Calculated properties

Formula, Symmetry, Case, Method, Remark, Result
InAs, -, "slab cut parallel to the (110) plane, about 9 Å thick", PBEsol, -, length of lattice vector a 4.304 Å; lattice constant b 6.087 Å; mean nearest-neighbour distance 2.618 Å; vertical height h between the lowest and highest atoms 7.019 Å
SrLaBi, I4/mmm, -, PBE, -, density of electronic states g(E) within roughly 0.2 eV on either side of the Fermi level 0.977 states/eV per atom
ordered Hf₀.₅Ti₀.₅AsBr, "Pm, No. 6", "2D sheet, 1 layer", rVV10, doubtful, ionisation energy 5.04 eV
LiTaO3, Cmcm, "(100) surface, 13.2 Å film", PBEsol, -, surface energy 0.18 J/m^2